First-principles data

Compound, Space group, Case, Method, Remark, Result
clean AlN(10-10), -, "N atom (in C3H8N; bonded to 2 C, and to Al of the surface) of reacted Hf(NEtMe)4 (split into C9H24HfN3 (on Al and N) and C3H8N (on Al)), θ = 0.59 nm⁻²", r2SCAN on r2SCAN+rVV10 geometries, other products may be lower, atoms-in-molecules (AIM) charge on N in the ground state -1.44 e; Bader charge of N with the core hole (hole charge included) -1.28 e; Bader electrons gained by the adsorbate upon core-hole creation (overestimates the charge transfer) 0.19
"monoclinic HfO2(001) after amination, with bridge-bonded NH2 at 3.8 nm⁻² and bridge-bonded OH at 3.8 nm⁻²", -, "surface N atom (bonded to 2 H, O and Hf; donating an H bond to F; 0.2 Å above the adsorbate-free surface's top heavy atom) beside reacted ClF3 (split into ClF (with no bond to the surface) and 2 × F (on Hf)), θ = 0.95 nm⁻²", r2SCAN on r2SCAN+rVV10 geometries, "the surface is metastable, as it has a lower form; other products may be lower; less sure, as electrons probably drifted into a level that the hole pulls down", Bader charge of N with the core hole (hole charge included) -0.88 e
beta-Si3N4, P63/m, "(C_{Si}–Hf_{Si}) defect complex, defect charge of -2", r²SCAN, -, "N Bader charge (one atom, 3.2 Å from the defect center) -2.12 e; Si Bader charge (one atom, 3.3 Å from the defect center) 3.07 e; Bader charge of one N atom 3.4 Å from the defect center (lower value of the 2 types at that distance) -2.30 e; q_Bader(N) for one atom 3.4 Å from the defect center (higher of 2 distinct values at this distance) -2.13 e; average Bader charge of 2 Si atoms 3.5 Å from the defect center 3.07 e; N Bader charge (one atom, 3.6 Å from the defect center) -2.19 e"
Ga1 N1, -, "(As_{N}–V_{Ga}) defect complex, defect charge of -3", r²SCAN, -, "average Bader charge of 2 N atoms 2.5 Å from the defect center -1.60 e; N Bader charge (one atom, 2.6 Å from the defect center) -1.61 e; average Bader charge of 3 Ga atoms 2.7 Å from the defect center 1.26 e; Ga Bader charge (one atom, 3.1 Å from the defect center) 1.62 e; average Bader charge of 4 Ga atoms 3.2 Å from the defect center 1.61 e; average Bader charge of 2 Ga atoms 3.5 Å from the defect center 1.62 e"